Computed values

r2SCAN+rVV10 run on initially bare tetragonal SrTiO3(001), SrO-ended, after adsorbing 0.8 HCl per nm², 1.21 nm² cell (remark: from a provisional projection) finished: mean Cl-Sr ICOHP (added Cl bonded to 2 Sr) = -0.90 eV, mean Cl-Sr bond order ICOBI (added Cl bonded to 2 Sr) = 0.14